Computed values

With PBEsol, we obtain for the (0001) facet of indium (In) in P6$_{3}$/mmc, #194 (film thickness 19.0 Å) a specific surface energy of 0.42 J/m². In the lab, In (I4/mmm) shows a mean surface energy of 0.63 J/m² (generally measured just below melting point).